Computed values

Crystal & Symmetry & Case & Functional & V/N [Å³/atom] \\
\hline
LuBrI2 & P21/m, monoclinic & (010)-plane biaxial strain: +0.75% & HSE06+D3(BJ) & 35 \\